Computed values

Formula	Method	Remark	Result
cubic Co₂MnSi(211)/monoclinic Y₂SiO₅(111̄) Schottky contact	r²SCAN+rVV10 with HSE06 band edges	this method failed a lab check: a barrier's change between two metals on one substrate	electron injection barrier 2.47 eV; hole injection barrier 4.09 eV
Ru3Ba on amorphous ZrO2	r²SCAN with HSE06 band edges	a learned potential made the glass; doubtful	hole injection barrier 4.267 eV